Calculated properties

Formula; Symmetry; Theory; Absorption of a small sphere in water (400 to 700 nm) [μm²/μm³]; Absorption of a small sphere in water (700 to 1350 nm) [μm²/μm³]
SrRh6Sb3As; P-6m2; DFT-r2SCAN; 14; 4.8
rock salt MnN; Fm-3m; DFT-r2SCAN; 28; 6.0